Calculated properties

Crystal & measured & Functional & Remark & Valence offset (film less substrate) [eV] & Conduction offset (film less substrate) [eV] \\
\hline
YAlO$_3$(001) [Pnma] covered by Rb$_2$PtS$_2$(001) [Immm] & - & r²SCAN+rVV10 with HSE06 band edges & - & 4.75 & -0.191 \\
TmOI(001) [P4/nmm] covered by Ba$_2$HfS$_4$(001) [I4/mmm] & - & r²SCAN+rVV10 with HSE06 band edges & 4f levels left out & 1.76 & -0.634 \\
F-43m CdTe(100) on P4/mbm RbAlF4(100) & - & r²SCAN+rVV10 with HSE06 band edges & - & 5.78 & -2.59 \\
BaMg$_2$P$_2$(0001) [P$\bar{3}$m1] covered by AgAlTe$_2$(101) [I$\bar{4}$2d] & - & r²SCAN+rVV10 with HSE06 band edges & - & -0.0222 & 0.183 \\
Pmc21 InGaN2(100) [wurtzite (11-20)] on P63/mmc CuAlO2(10-10), fit 2 & - & r²SCAN+rVV10 with HSE06 band edges & - & 1.21 & -0.702 \\
BaTiO$_3$(110) [P4mm] covered by PbTiO$_3$(100) [P4mm], fit 4 & - & r²SCAN+rVV10 with HSE06 band edges & - & 1.02 & 0.592 \\
Pm-3m Na3OCl(100) on Aea2 Si2CN4(100) & - & r²SCAN+rVV10 with HSE06 band edges & - & 0.354 & -1.75 \\
BaTiO$_3$(110) [P4mm] covered by RbNdO$_2$(10$\bar{1}$4) [R$\bar{3}$m] & - & r²SCAN+rVV10 with HSE06 band edges & 4f levels left out & 0.686 & 2.19 \\
La$_3$TaO$_7$(110) [Cmcm] covered by CeO$_2$(111) [Fm$\bar{3}$m] & - & r²SCAN+rVV10 with HSE06 band edges & - & -0.823 & -2.27 \\
R3m BaTiO3(11-20) on Pnma LaInO3(100) & - & r²SCAN+rVV10 with HSE06 band edges & - & -0.116 & -0.799 \\
Ba$_3$In$_2$O$_6$(001) [I4/mmm] covered by InBr(010) [Cmcm] & - & r²SCAN+rVV10 with HSE06 band edges & - & 1.89 & 1.09 \\
LiI(111) [Fm$\bar{3}$m] covered by YOF(0001) [R$\bar{3}$m] & - & r²SCAN+rVV10 with HSE06 band edges & - & -2.74 & -1.04 \\
GeSe(100) [Pnma] covered by CsCl(110) [Pm$\bar{3}$m] & - & r²SCAN+rVV10 with HSE06 band edges & - & -2.16 & 3.10 \\
BN(0001) [P6$_3$/mmc] covered by CaGa$_4$O$_7$(20$\bar{1}$) [C2/c], fit 2 & - & r²SCAN+rVV10 with HSE06 band edges & - & -1.14 & -2.17 \\
R-3c Al2O3(01-12) on P63mc PbI2(0001) [4H polytype], fit 2 & - & r²SCAN+rVV10 with HSE06 band edges & - & -1.64 & 4.36 \\
Sb$_2$S$_3$(100) [Pnma] covered by Mg$_2$Ge(111) [Fm$\bar{3}$m] & - & r²SCAN+rVV10 with HSE06 band edges & - & 1.61 & 0.244 \\
CeO$_2$(110) [Fm$\bar{3}$m] covered by KZnF$_3$(110) [Pm$\bar{3}$m] & - & r²SCAN+rVV10 with HSE06 band edges & - & -1.79 & 1.11 \\
BaMg$_2$Bi$_2$(0001) [P$\bar{3}$m1] covered by SrSe(100) [Fm$\bar{3}$m] & - & r²SCAN+rVV10 with HSE06 band edges & - & -2.03 & 0.341 \\
InSe(0001) [R3m] covered by Cu$_2$ZnSiS$_4$(010) [Pmn2$_1$] & - & r²SCAN+rVV10 with HSE06 band edges & - & -0.106 & 1.47 \\
SiO$_2$(100) [P4$_1$2$_1$2] covered by Si(111) [Fd$\bar{3}$m], fit 2 & the interface of SiO2 with Si: valence band offset 4.43 eV (Si's edge is the higher, (100) face, ultrathin oxide, 850 C wet oxidation, XPS), conduction band offset 3.1 eV (SiO2's edge is the higher, amorphous oxide, internal photoemission) & r²SCAN+rVV10 with HSE06 band edges & - & 3.73 & -2.71 \\
BeO(0001)A [P6$_3$mc] covered by Si$_2$N$_2$O(110) [Cmc2$_1$], fit 2 & - & r²SCAN+rVV10 with HSE06 band edges & - & 3.01 & 0.0678 \\
HfO$_2$(001) [P4$_2$/nmc] covered by ZnSiN$_2$(010) [Pna2$_1$] & - & r²SCAN+rVV10 with HSE06 band edges & - & 1.57 & 0.148 \\
Pc Ag2ZnSiS4(010) on I4/mmm Cs2HgO2(101) & - & r²SCAN+rVV10 with HSE06 band edges & - & -2.32 & -2.75 \\
Ge(110) [Fd$\bar{3}$m] covered by Cu$_2$S(100) [P4$_3$2$_1$2], fit 3 & - & r²SCAN+rVV10 with HSE06 band edges & - & -0.765 & -0.119 \\